With PBEsol+SOC, we obtain for PoSe (P4/mmm) (remark: doubtful: it includes the strain energy of another functional's geometry) an enthalpy of mixing ΔH_mix with respect to pure Pm-3m polonium and Pm-3m selenium of -20.05 meV/atom.